Simulation summary

[PET-OMat-S (machine-learned potential)] NiRh2 (space group I4/mmm): elastic stiffness constant C44 = 155.0 GPa, ν_VRH = 0.281, isotropic aggregate V_P = 5.768 km/s, aggregate shear-wave velocity V_S = 3.181 km/s, Debye temperature from elastic constants = 448.5 K
[DFT-r2SCAN] PbB2Se3S (space group C2, no. 5): directionally averaged hole effective mass (harmonic mean) = 0.488 mₑ, ω_max(Γ) of the simulation cell = 731.0 cm^-1, energy relative to the composition-weighted average of PbB2Se4 and PbB2S4 in their I422 forms = 3.158 meV/atom
[GFN1-xTB (tight binding)] Bi4Se2S (space group R-3m, no. 166), under 1.5 GPa pressure: lowest zone-center optical phonon frequency (negative if imaginary) = 33.65 cm^-1
[HSE06+BSE] AlGaN2 (space group Pmn2_1, no. 31), (001) biaxial strain, ε = -4.5%: BSE refractive index at 589 nm = 2.268
[DFT-HSE06] Na4Fr4Te3Se (space group I4mm, no. 107), +3% uniaxial strain parallel to [110]: theoretical E_g = 2.4 eV
[DFT (LDA)] Ga3Co2Mn (space group P4/mmm, no. 123), -3.6% (110) biaxial strain, out-of-plane dimension fixed: N(E) within ~0.2 eV of E_F = 0.450 states/eV per atom, DOS spin polarization near E_F = -10.46 %, maximum local spin moment = 2.142 μ_B
[EAM (force field)] Ta3Ti (space group C2/m, no. 12): ω_max(Γ) of the simulation cell = 238.9 cm^-1
[r2SCAN50] AuAgK6O2 (space group P-6m2, no. 187): mean atomic volume = 33 A^3/atom
[HSE06+D3(BJ)] Hf2ZrS2Se4 (space group C2/m), -3% biaxial strain in the (001) plane: lowest zone-center optical phonon frequency (negative if imaginary) = 60.23 cm^-1
[MACE-MPA-0 (machine-learned potential)] In5N4Sb (space group R3m, no. 160): bulk modulus B = 52 GPa
[DFT-PBEsol] Fe5Ir (space group C2/m) (remark: without LO-TO splitting): ω_max(Γ) = 324 cm^-1
[DFT-r2SCAN] AgAlTe2 (silver aluminum telluride) (space group I-42d, no. 122): a-axis lattice constant = 6.375 Å, unit cell dimension c = 12.10 Å, crystallographic density D_x = 5.269 g/cm^3, mean NN distance = 2.676 Å, minimum distance from Al to its nearest neighbors = 2.635 Å, longest center-to-vertex distance in the Al coordination polyhedron = 2.635 Å; vs experiment: a = 6.29, c = 11.83 Å (chalcopyrite)
[GW (G0W0@r2SCAN)] B3N2As (space group C222, no. 21), at the lattice parameters of B3N2P: theoretical smallest valence-to-conduction band gap at the same k-point = 1.620 eV
[r2SCAN+rVV10] ZrAg2CdS4 (space group I-4, no. 82): enthalpy of formation = -0.9 eV per atom
[DFT-PBEsol] Cu3PS4 (space group Pmn21), +1.6% biaxial strain in the (001) plane, other dimensions held: lowest zone-center optical phonon frequency (negative if imaginary) = 67.30 cm^-1
[WC] ZrAs (zirconium monoarsenide) (space group P6_3/mmc, no. 194), starting from the NiAs-type structure: N(E) within ~0.2 eV of E_F = 0.607 states/eV per atom, Fermi velocity averaged over the Fermi surface = 4.213 10⁵ m/s
[r2SCAN+D3(BJ)-ATM] Li2ZrCl6 (lithium zirconium chloride) (space group R-3, no. 148): enthalpy of formation = -2.2 eV per atom
[DFT-PBEsol] Ge4RuP4 (space group P1), +3% biaxial strain in the (001) plane, other dimensions held: theoretical E_g = 0.7 eV
[HISS] VMoC (space group Cmmm, no. 65): theoretical E_g = 0.0 eV; vs experiment: VMoC (hexagonal): band gap 0 eV (a metal, no gap)
[DFT-PBEsol] SnZnAu2Mg (space group P3m1, no. 156) (remark: doubtful): N(E) within ~0.2 eV of E_F = 0.249 states/eV per atom
[PET-OMat-S (machine-learned potential)] Ga4InAsSb4 (space group R3m, no. 160): bulk modulus B = 44 GPa
[GW (G0W0@HSE06)] CGe2Si5 (space group I-42m, no. 121), shear strain of +0.75% between the [110] and [001] directions: theoretical E_g = 0.9 eV
[MACE-MPA-0 (machine-learned potential)] RuNaO3 (space group P2_1/m, no. 11): lowest zone-center optical phonon frequency (negative if imaginary) = 76.53 cm^-1
[rVV10] TiWSe2Te2 (space group P3m1), on the lattice of NbWSe2Te2 (remark: without LO-TO splitting): ω_max(Γ) = 301 cm^-1
[PBEsol+SOC] PtAsO2F6 (space group Cmmm, no. 65): maximum local spin moment = 0.330 μ_B, maximum absolute site-resolved orbital moment m_orb = 0.325 μ_B
[DFT-r2SCAN] SnHfGe2O8 (space group Cmm2, no. 35): enthalpy of formation = -2.2 eV per atom
[DFT-PBEsol] Pt3Ru3W2 (space group P-6m2, no. 187) (remark: without LO-TO splitting): ω_max(Γ) = 234 cm^-1
[TM] CdO (cadmium oxide) (space group Fm-3m, no. 225): N(E) within ~0.2 eV of E_F = 0.242 states/eV per atom, Fermi velocity averaged over the Fermi surface = 2.190 10⁵ m/s
[DFT-r2SCAN] Zn3Be2S3Se2 (space group R3m, no. 160): effective mass of electrons = 0.22 mₑ
[DFT-HSE06] rock-salt barium oxide (space group Fm-3m, no. 225), +1% (110) biaxial strain, out-of-plane dimension fixed: theoretical E_g = 3.4 eV; vs experiment: unstrained BaO (cubic, Fm-3m): band gap 3.8 eV (300 K)
[DFT-PBEsol] B5N3PAs (space group Imm2, no. 44), shear strain of +1.5% between the [001] and [100] directions (remark: without LO-TO splitting): ω_max(Γ) = 1022 cm^-1
[BEEF-vdW] SnPb2Se2Te (space group P3m1, no. 156): lowest zone-center optical phonon frequency (negative if imaginary) = -26.42 cm^-1